ordered HfS₁.₇₅Se₀.₂₅ [R3m, #160] by DFT-PBE -> C13 18.90 GPa, C33 91.94 GPa, C44 26.69 GPa, Poisson's ratio νH in the Hill approximation 0.221, polycrystalline P-wave velocity 3.683 km s⁻¹, S-wave velocity of the polycrystalline material 2.203 km s⁻¹
FePd [R-3m] by DFT-PBEsol -> E_f 0.04 eV atom⁻¹